Calculated properties

We ran DFT-r2SCAN on FeSb2O6 in No. 136 and found that its unit cell dimension a is 4.686 Å, its lattice parameter c is 9.415 Å, its ρ is 6.351 g cm⁻³, its mean nearest-neighbour distance is 2.012 Å and its shortest nearest-neighbor distance is 2.002 Å.
We ran DFT-r2SCAN on neutral As on the Pd site (As_Pd) (12-fold site) in Pd5PtAs in No. 123 (28-atom cell) and found that its density of states within about 0.4 eV of the Fermi energy is 0.625 states/eV per atom.